Formula & Space group & Theory & Result \\
\hline
CuPd$_{6}$Ti$_{2}$ & Fmmm, orthorhombic & r²SCAN & interband ε2 (3 eV) 24; interband ε2 (5 eV) 7.0 \\
B$_{3}$Ir$_{3}$Ni & R$\bar{3}$, rhombohedral & r²SCAN & interband ε2 (3 eV) 15; interband ε2 (5 eV) 12 \\
Pt12Sn3Bi & P4/mmm & r²SCAN & interband ε2 (0.5 eV) 19; interband ε2 (0.75 eV) 20; interband ε2 (1 eV) 19; interband ε2 (1.25 eV) 17; interband ε2 (1.5 eV) 25; interband ε2 (2 eV) 42 \\
Hf$_{3}$NbPd$_{2}$ & P4/mmm, tetragonal & r²SCAN & interband ε2 (0.5 eV) 70; interband ε2 (0.75 eV) 51; interband ε2 (1 eV) 44; interband ε2 (1.25 eV) 32; interband ε2 (1.5 eV) 29; interband ε2 (2 eV) 14 \\
Fe$_{3}$W$_{4}$ & P6/mmm, hexagonal & r²SCAN & interband ε2 (3 eV) 20; interband ε2 (5 eV) 14 \\
Ni$_{2}$Y$_{2}$Zn & C2/c, monoclinic & r²SCAN & interband ε2 (0.5 eV) 78; interband ε2 (0.75 eV) 58; interband ε2 (1 eV) 40; interband ε2 (1.25 eV) 32; interband ε2 (1.5 eV) 25; interband ε2 (2 eV) 19 \\
PbSnY & Cmcm, orthorhombic & r²SCAN & interband ε2 (3 eV) 12; interband ε2 (5 eV) 6.6 \\
Y2Pt3CuSn4 & P-4m2 & r²SCAN & interband ε2 (3 eV) 11; interband ε2 (5 eV) 7.2 \\
Ag$_{5}$Mg$_{12}$Sr$_{2}$ & R$\bar{3}$m, rhombohedral & r²SCAN & interband ε2 (0.5 eV) 149; interband ε2 (0.75 eV) 83; interband ε2 (1 eV) 40; interband ε2 (1.25 eV) 23; interband ε2 (1.5 eV) 13; interband ε2 (2 eV) 12 \\
Cu$_{2}$Mg$_{8}$Pd & C2/m, monoclinic & r²SCAN & interband ε2 (3 eV) 5.7; interband ε2 (5 eV) 2.0 \\
HfIrPt & Cmcm, orthorhombic & r²SCAN & interband ε2 (0.5 eV) 52; interband ε2 (0.75 eV) 29; interband ε2 (1 eV) 21; interband ε2 (1.25 eV) 25; interband ε2 (1.5 eV) 28; interband ε2 (2 eV) 26 \\
B$_{4}$ScW$_{3}$ & Pmm2, orthorhombic & r²SCAN & interband ε2 (3 eV) 18; interband ε2 (5 eV) 13 \\
BiInNi$_{6}$ & P4/mmm, tetragonal & r²SCAN & interband ε2 (3 eV) 9.0; interband ε2 (5 eV) 9.2 \\
AgO$_{3}$Ra$_{2}$ & Immm, orthorhombic & r²SCAN & interband ε2 (0.5 eV) 0.00; interband ε2 (0.75 eV) 0.00; interband ε2 (1 eV) 0.00; interband ε2 (1.25 eV) 0.01; interband ε2 (1.5 eV) 0.11; interband ε2 (2 eV) 0.94 \\
Hf3Cu2Zn4 & C2/m & r²SCAN & interband ε2 (3 eV) 9.7; interband ε2 (5 eV) 8.9 \\
BaSrPd2As2 & P-3m1 & r2SCAN+rVV10 & interband ε2 (3 eV) 4.0; interband ε2 (5 eV) 5.4 \\
Ba$_{3}$In$_{2}$Zn$_{4}$ & C2/m, monoclinic & r²SCAN & interband ε2 (3 eV) 8.6; interband ε2 (5 eV) 4.9 \\
Ti2VAl & Cmcm & r²SCAN & interband ε2 (3 eV) 20; interband ε2 (5 eV) 7.5 \\
HfNb$_{2}$Si & Cmcm, orthorhombic & r²SCAN & interband ε2 (0.5 eV) 45; interband ε2 (0.75 eV) 40; interband ε2 (1 eV) 39; interband ε2 (1.25 eV) 30; interband ε2 (1.5 eV) 29; interband ε2 (2 eV) 23 \\
La$_{2}$PtRh$_{3}$Si$_{4}$ & P$\bar{4}$m2, tetragonal & r²SCAN & interband ε2 (0.5 eV) 61; interband ε2 (0.75 eV) 51; interband ε2 (1 eV) 37; interband ε2 (1.25 eV) 26; interband ε2 (1.5 eV) 21; interband ε2 (2 eV) 13 \\
TiFeGa2 & P4/mmm & r²SCAN & interband ε2 (0.5 eV) 78; interband ε2 (0.75 eV) 47; interband ε2 (1 eV) 35; interband ε2 (1.25 eV) 32; interband ε2 (1.5 eV) 26; interband ε2 (2 eV) 17 \\
AuCa$_{2}$ & Pnma, orthorhombic & r²SCAN & interband ε2 (3 eV) 2.4; interband ε2 (5 eV) 5.2 \\
NbZn$_{15}$ & P$\bar{6}$m2, hexagonal & r²SCAN & interband ε2 (0.5 eV) 125; interband ε2 (0.75 eV) 77; interband ε2 (1 eV) 49; interband ε2 (1.25 eV) 47; interband ε2 (1.5 eV) 39; interband ε2 (2 eV) 33 \\
LaYAg3 & Cmcm & r²SCAN & interband ε2 (0.5 eV) 82; interband ε2 (0.75 eV) 56; interband ε2 (1 eV) 48; interband ε2 (1.25 eV) 29; interband ε2 (1.5 eV) 15; interband ε2 (2 eV) 11 \\
Ga$_{2}$Nb$_{2}$S$_{6}$Ta & R32, rhombohedral & r2SCAN+rVV10 & interband ε2 (3 eV) 12; interband ε2 (5 eV) 14 \\
PrMo6S8 & R-3 & r²SCAN & interband ε2 (3 eV) 14; interband ε2 (5 eV) 11 \\
hexagonal Mg$_{2}$Th & - & r²SCAN & interband ε2 (0.5 eV) 135; interband ε2 (0.75 eV) 79; interband ε2 (1 eV) 58; interband ε2 (1.25 eV) 47; interband ε2 (1.5 eV) 38; interband ε2 (2 eV) 24 \\
Ca4IrAg & C2/c & r²SCAN & interband ε2 (3 eV) 5.2; interband ε2 (5 eV) 3.6 \\
Bi$_{2}$Rh$_{3}$S$_{2}$ & C2/m, monoclinic & r²SCAN & interband ε2 (3 eV) 15; interband ε2 (5 eV) 7.2 \\
C$_{2}$NiU & P4/nmm, tetragonal & r²SCAN & interband ε2 (0.5 eV) 34; interband ε2 (0.75 eV) 41; interband ε2 (1 eV) 35; interband ε2 (1.25 eV) 32; interband ε2 (1.5 eV) 28; interband ε2 (2 eV) 21 \\
Ga$_{2}$IrLaRh & P4/nmm, tetragonal & r²SCAN & interband ε2 (0.5 eV) 49; interband ε2 (0.75 eV) 43; interband ε2 (1 eV) 37; interband ε2 (1.25 eV) 26; interband ε2 (1.5 eV) 30; interband ε2 (2 eV) 21 \\
ScAu4Zn3 & P4/mmm & r²SCAN & interband ε2 (0.5 eV) 77; interband ε2 (0.75 eV) 46; interband ε2 (1 eV) 41; interband ε2 (1.25 eV) 23; interband ε2 (1.5 eV) 16; interband ε2 (2 eV) 13 \\